Calculations on BiAc2LiO6 in #14 with HSE06 yield a calculated band gap of 3.63 eV.
With r2SCAN+rVV10, we obtain for C8H9F2N3O4 in #4 a calculated band gap of 3.47 eV.
Calculations on HgCs2Br4 in #62 with HSE06 yield a calculated band gap of 3.52 eV.
With r2SCAN, we obtain for ZnAuZrHf in #38 a calculated band gap of 0.00 eV.